Simulation summary

[r2SCAN] Zr3Te in I-4: rms Fermi velocity = 1.54 10⁵ m/s
[r2SCAN] Ba3Au4Sn4 in Immm, (101) slab: E_vac − EF = 2.66 eV
[r2SCAN] IrCu2Ga7 in P4/mnc: second-largest principal plasma energy ħω_p as a fraction of the largest = 1, solar-weighted absorptance of a planar surface = 35 %, luminous transmittance in daylight (10 nm film) = 13 %, −Re(ε)/Im(ε) at a wavelength of 532 nm = 0.107, R(532 nm) = 62 %, reflectance difference between polarizations at 532 nm = 3 points
[the Boltzmann equation for a metal (r2SCAN, scaled by Ziman's formula, with PBEsol's spin-orbit correction)] NaCl-type scandium monobismuthide: r2SCAN Ziman electron-phonon resistivity at 77 K, SOC-corrected where applicable = 3.86 uOhm cm